First-principles data

[PBEsol] Ag3SnP7 [P21/m, no. 11], ε_biax = +3% in the (001) plane: hole effective mass (harmonic mean over directions) = 0.762 m0, strain energy Es = 16.69 meV/atom, average in-plane stress (tensile positive) = 4.358 GPa
[r²SCAN] half-Heusler ScPtSb: hole effective mass (harmonic mean over directions) = 0.208 m0, modulus of rigidity (Hill average) = 60.48 GPa, modulus of elasticity (Hill average) = 156.1 GPa, elastic stiffness constant C11 = 191.3 GPa, elastic stiffness constant C12 = 90.94 GPa
[LDA] Zn2GaAl3O8 [Cm], -1.5% biaxial strain in the (010) plane (remark: doubtful): hole effective mass (harmonic mean over directions) = 1.528 m0
[LDA] ordered Ge0.2Si0.8C [R3m, no. 160]: hole effective mass (harmonic mean over directions) = 0.522 m0
[PBE] YLuTa2O8 [P2, no. 3]: hole effective mass (harmonic mean over directions) = 1.792 m0
[r2SCAN+D3(BJ)-ATM] ordered Sr0.5Ca0.5Zr0.5Ti0.5O3 [P-42c, no. 112], under uniaxial strain of +1% in the [001] direction: hole effective mass (harmonic mean over directions) = 1.389 m0, strain energy Es = 1.177 meV/atom, uniaxial stress (tension positive) = 2.983 GPa
[RPBE] PbSi5N8 [Pm] (remark: doubtful): hole effective mass (harmonic mean over directions) = 1.957 m0
[PBEsol] K3TaO8 [I-42m] (remark: doubtful): hole effective mass (harmonic mean over directions) = 3.646 m0